First-principles data

hydrogenated amorphous silicon carbon nitride (SiCN:H) with 21 at.% H (model composition Si46N32C26H28), reaction Si-H + HF → Si-F + H2 of one molecule with one Si-H bond, local environment of one 1.49 Å bond selected for an energetically low transition state: target Si linked to 1 H, 1 N and 2 C, outgoing H to 1 Si / r2SCAN on r2SCAN+rVV10 geometries (remark: barely checked against measurements; the glass is a bond-switching model; other bonds change too; this glass's gap and easiest reactions may be those of defects; probably about 0.2 eV too low, to judge by coupled cluster on molecules; the highest of 2 saddles; a higher saddle may lie on the way) / barrier height ΔE‡ relative to the infinitely separated molecule and glass: 0.42 eV / ΔE‡ relative to the molecule's lowest minimum beside the bond: 0.73 eV
amorphous HfO2 with 6.7×10¹⁴ OH/cm², reaction [C5H13O2Si]* + Hf(MeCp)2Me(OMe) → Me* + [C5H13O2Si]Hf(MeCp)2(OMe)* (Hf(MeCp)2Me(OMe) = methoxo(methyl)bis(methylcyclopentadienyl)hafnium) at a full inhibitor layer of trimethoxy(propyl)silane (bound by Si(nPr)(OMe)3 + H* → SiC5H13O2* + CH4O; 2.5 per nm²), 1.19 nm² periodic slab model / HSE06-D3(BJ)//r2SCAN+rVV10 (remark: not checked against measurements; from a constrained structure, not a true saddle; one patch of a glass that a learned potential made) / transition-state energy relative to the separated reactants: 2.58 eV / reaction barrier from the adsorbed state: 3.42 eV
amorphous Al2O3 with 7.2×10¹⁴ OH/cm², reaction MoO2Br2 → MoO2Br* + Br* at a full inhibitor layer of bis(dimethylamino)dimethylsilane (bound by SiMe2(NMe2)2 + H* → SiC4H12N* + C2H7N; 1.8 per nm²), less one molecule per cell,, 1.11 nm² periodic slab model / rev-vdW-DF2//r2SCAN+rVV10 (remark: not checked against measurements; one patch of a glass that a learned potential made; the slab has a lower form) / transition-state energy relative to the separated reactants: 0.14 eV / reaction barrier from the adsorbed state: 1.37 eV / shift of the transition-state energy by the inhibitor, inhibited less uninhibited surface, each at its best site: 0.29 eV / energy of the adsorbed products relative to the separated reactants: -0.69 eV
amorphous TiO2 with 4.1×10¹⁴ OH/cm², reaction [C5H13O2Si]* + Ru(tmm)(CO)3 → [C5H13O2Si]Ru(tmm)(CO)2* + CO (Ru(tmm)(CO)3 = tricarbonyl(trimethylenemethane)ruthenium) at a full inhibitor layer of trimethoxy(propyl)silane (bound by Si(nPr)(OMe)3 + H* → SiC5H13O2* + CH4O; 2.0 per nm²), 1.46 nm² periodic slab model / ωB97M-V//r2SCAN+rVV10 (remark: not checked against measurements; an unconfirmed saddle; one patch of a glass that a learned potential made) / transition-state energy relative to the separated reactants: 0.87 eV / reaction barrier from the adsorbed state: 1.59 eV
amorphous Si3N4 with 4.3 NH2 and 4.3 NH per nm², reaction N-H* + Hf(NMe2)4 → N-Hf(NMe2)3* + HNMe2 (Hf(NMe2)4 = tetrakis(dimethylamido)hafnium) at a full inhibitor layer of hexafluoroacetylacetone (enol) (bound by Hhfac + NH2* → C5HO2F6* + NH3; 1.7 per nm²), less one molecule per cell,, 1.16 nm² cell / HSE06-D3(BJ)//r2SCAN+rVV10 (remark: not checked against measurements; its edge-sharing tetrahedra may be unusually reactive; one patch of a glass that a learned potential made; the slab has a lower form) / transition-state energy relative to the separated reactants: -0.53 eV / reaction barrier from the adsorbed state: 0.53 eV / shift of the transition-state energy by the inhibitor, inhibited less uninhibited surface, each at its best site: 0.40 eV / energy of the adsorbed products relative to the separated reactants: -1.42 eV / ΔE_rxn (separated reactants → separated products): -0.89 eV
amorphous-phase SrTiO3, reaction Ti-O + H2O → Ti-OH + H-O of one molecule with one Ti-O bond, Ti–O scission at a site chosen as representative, 1.87 Å bond, target Ti bound to 4 O, leaving-group O shared by 2 Ti and 2 Sr at 89°, 91° and 136° to the cleaved bond / r2SCAN on r2SCAN+rVV10 geometries (remark: barely checked against measurements; a learned potential made the glass; other bonds change too; probably about 0.2 eV too low, to judge by coupled cluster on molecules; the search is unsure in glasses with a metal; leaves out any barrier to the bond's final parting; a higher saddle may lie on the way) / barrier height ΔE‡ relative to the infinitely separated molecule and glass: 0.65 eV
clean Ru(0001), reaction [C7H5O]* + Ru(tmm)(CO)3 → [C7H5O]Ru(tmm)(CO)2* + CO (Ru(tmm)(CO)3 = tricarbonyl(trimethylenemethane)ruthenium) at a full inhibitor layer of benzaldehyde (bound by benzaldehyde → C7H5O* + ½ H2; 2.5 per nm²), 1.57 nm² periodic slab model / r2SCAN+rVV10 (remark: not checked against measurements; an unconfirmed saddle) / transition-state energy relative to the separated reactants: 1.02 eV / reaction barrier from the adsorbed state: 1.78 eV
clean Mo(110), reaction Hf(NMe2)4 → C8H23HfN4* + H* (by C-H scission; Hf(NMe2)4 = tetrakis(dimethylamido)hafnium) at a full inhibitor layer of aniline (bound by aniline → C6H6N* + ½ H2; 2.6 per nm²), 1.54 nm² periodic slab model / r2SCAN+rVV10 (remark: not checked against measurements) / transition-state energy relative to the separated reactants: 0.81 eV / reaction barrier from the adsorbed state: 1.71 eV / shift of the transition-state energy by the inhibitor, inhibited less uninhibited surface, each at its best site: 4.06 eV
clean Co(0001), reaction MoCp2H2 → C10H11Mo* + H* (by C-H scission; MoCp2H2 = bis(cyclopentadienyl)dihydridomolybdenum), 0.84 nm² periodic slab model / RPBE//r2SCAN+rVV10 (remark: r2SCAN+rVV10 missed its lab check on barriers; a higher saddle may lie on the way) / transition-state energy relative to the separated reactants: 0.69 eV
clean W(110), reaction Mo(C6H6)2 → C12H11Mo* + H* (by C-H scission) at a full inhibitor layer of aniline (bound by aniline → C6H6N* + ½ H2; 2.0 per nm²), 1.48 nm² periodic slab model / optB88-vdW//r2SCAN+rVV10 (remark: not checked against measurements; a spectator ligand has slipped on or left its metal; a structure isn't fully relaxed; an unconfirmed saddle; other bonds change too) / transition-state energy relative to the separated reactants: 0.62 eV / shift of the transition-state energy by the inhibitor, inhibited less uninhibited surface, each at its best site: 3.48 eV
TiN (100), bare, reaction [C4H10N]* + MoCl5 → Cl* + [C4H10N]MoCl4 at a full inhibitor layer of butylamine (bound by BuNH2 → C4H10N* + ½ H2; 5.6 per nm²), 1.78 nm² periodic slab model / optB88-vdW//r2SCAN+rVV10 (remark: not checked against measurements; from a constrained structure, not a true saddle; the top may be a constrained point on the way into the layer) / transition-state energy relative to the separated reactants: -0.62 eV
H-covered GaN(0001)-2×2 with N adatoms, reaction Ga(CH3)3(g) + H* → Ga(CH3)2* + CH4(g) (exchange with a surface group; the molecule's C atom bonds to the surface group's H atom, and the rest of the molecule stays on the surface) at a surface N adatom, 1.05 nm² cell / HSE06-D3(BJ)//r2SCAN+rVV10 (remark: not checked against measurements; a lower path may exist) / transition-state energy relative to the separated reactants: 0.45 eV / reverse activation barrier measured from the adsorbed final state: 1.72 eV